* Cd5S2SeTe2 (Cm, No. 8), neutral interstitial Li atom (Li_i), 30-atom simulation cell, with respect to the elemental phases: WC (remark: doubtful: it includes the strain energy of another functional's geometry) E_form -0.52 eV
* KPb2 (Fd-3m), neutral K vacancy, 24-atom cell, K-rich: SCAN (remark: doubtful: it includes the strain energy of another functional's geometry) E_form 1.94 eV
* NiP4Si3 (I-42m, No. 121), neutral Ni-on-P antisite (NiP), 32-atom simulation cell, with respect to the elemental phases: MACE-MPA-0 (machine-learned potential) E_form 0.91 eV
* Ge2Hf3 (P4/mbm, No. 127), neutral Ge monovacancy (VGe), Ge-rich limit, 40-atom supercell: PET-OMAD-S (machine-learned potential) E_form 3.00 eV
* Al2GaO6Sc (R3, No. 146), neutral Al monovacancy (VAl) (site 1 of 2), 40-atom simulation cell, with respect to the elemental phases: rSCAN (remark: doubtful: it includes the strain energy of another functional's geometry) E_form 12.95 eV
* orthorhombic LaScO3 (Pnma), neutral O vacancy (5-fold site), 40-atom cell, from the pure elements: PBEsol E_form 6.54 eV
* ordered SnS1.5Se0.5 (Ima2, No. 46), neutral interstitial H atom (H_i), 24-atom simulation cell, with respect to the elemental phases: WC (remark: doubtful: it includes the strain energy of another functional's geometry) E_form 0.25 eV
* AlIn2Sb3 (P3m1, No. 156), neutral Sb monovacancy (VSb) (next to 4 In), 24-atom simulation cell, with respect to the elemental phases: PET-OMat-S (machine-learned potential) E_form 1.99 eV
* Br3Zr (P63/mcm, No. 193), neutral Br monovacancy (VBr), Zr-rich limit, 24-atom supercell: r²SCAN (remark: doubtful: it includes the strain energy of another functional's geometry) E_form 1.57 eV
* RuCuAl4 (I422), neutral Ru-on-Cu antisite, 24-atom cell, from the pure elements: PBEsol E_form -0.18 eV
* ordered Ga0.5Al0.5P (R3m, No. 160), neutral interstitial O atom (O_i), 28-atom simulation cell, with respect to the elemental phases: SevenNet-l3i5 (machine-learned potential) E_form -1.74 eV
* Cd2PI (P3m1), neutral Cd vacancy (4-fold site), 36-atom cell, from the pure elements: revTPSS (remark: doubtful: it includes the strain energy of another functional's geometry) E_form 0.66 eV
* SeZn (I-4m2, No. 119), neutral Se monovacancy (VSe), biaxially strained by -1% in the (001) plane, supercell of 32 atoms, selenium-rich: revPBE+D3(BJ) (remark: doubtful: it includes the strain energy of another functional's geometry) E_form 3.95 eV
* Ni (Fm-3m, No. 225), neutral interstitial N atom (N_i), 27-atom simulation cell, with respect to the elemental phases: PET-OMat-S (machine-learned potential) E_form 0.62 eV
* LiSbSe2 (P21/m, No. 11), neutral native Sb interstitial (Sb_i), 32-atom simulation cell, with respect to the elemental phases: PBE (remark: doubtful) E_form 1.35 eV
* t-O2Zr, neutral native Zr interstitial (Zr_i), O-rich limit, 24-atom supercell: rSCAN (remark: doubtful: it includes the strain energy of another functional's geometry) E_form 14.63 eV
* B6Co21Mn2 (Fm-3m, No. 225), neutral native Mn interstitial (Mn_i), 29-atom simulation cell, with respect to the elemental phases: PBEsol (remark: doubtful) E_form 1.09 eV
* InGaS3 (R3c), neutral Ga-on-In antisite, 40-atom cell, from the pure elements: r²SCAN+rVV10 E_form 0.33 eV
* IIr2La2 (P63/mmc, No. 194), neutral La-on-Ir antisite (LaIr), 30-atom simulation cell, with respect to the elemental phases: optB88-vdW (remark: doubtful: it includes the strain energy of another functional's geometry) E_form 3.07 eV
* rokühnite (Cl2FeH4O2), neutral O monovacancy (VO), 36-atom simulation cell, with respect to the elemental phases: r²SCAN (remark: doubtful: it includes the strain energy of another functional's geometry) E_form 2.50 eV
* TiHfCN (P4/mmm), neutral C-on-N antisite, under +0.5% of biaxial strain in the (001) plane (on the ordered crystal's own axes), 32-atom cell, from the pure elements: PBE E_form 1.67 eV
* ordered Sc0.8In0.2N (R-3m, No. 166), neutral N monovacancy (VN) (site 2 of 3), 30-atom simulation cell, with respect to the elemental phases: MACE-MPA-0 (machine-learned potential) E_form 3.64 eV
* Al3PAs2 (I-4m2), neutral Al-on-As antisite, 30-atom cell, from the pure elements: PBE E_form 3.81 eV
* NiTi2 (Fm-3m, No. 225), neutral Ni monovacancy (VNi), Ni-rich limit, 24-atom supercell: PBEsol E_form 1.88 eV